DFT results

α-cristobalite SiO2(101) with 4.9 OCH3 per nm², band of the O-C stretch of CH3 bonded to O (mixed with the Si-O stretch of O bonded to C and Si; 8 modes per cell), 1.6 nm² cell | r2SCAN+rVV10 (remark: not checked against measurements) | IIR per cell (E ⊥ surface): 560 km/mol